intermetallic Hf4Pd5In (space group P4/mmm)
functional: PBEsol
bulk modulus B: 146 GPa

intermetallic MoPd2Cu (space group Fmmm)
functional: MACE-MPA-0 (machine-learned potential)
bulk modulus B: 189 GPa

SrLi2Y3S6 (space group C2/m)
functional: r2SCAN
bulk modulus B: 58 GPa

lonsdaleite Ge
functional: GFN1-xTB (tight binding)
bulk modulus B: 70 GPa
lab value: Ge (diamond, Fd-3m): bulk modulus = 77.8 GPa (single crystal, from stiffness constants)

intermetallic Pt2Ni3 (space group I4/mmm)
functional: SevenNet-0 (machine-learned potential)
bulk modulus B: 234 GPa

Ta6Pt7 (space group R-3m)
functional: EAM (force field)
bulk modulus B: 190 GPa

BaZnPb6 (space group P4/mmm)
functional: PBEsol
bulk modulus B: 39 GPa

Sr2CdSeO6 (space group Fm-3m)
functional: HSE06
bulk modulus B: 139 GPa